First-principles data

Formula & Symmetry & Method & Remark & Energy of mixing from KHF2 and CsHF2 in the I4/mcm structure [meV/atom] \\
\hline
CsKH2F4 & I422 & SCAN & doubtful: the cell and its end members may not have kept one structure & 32.34 \\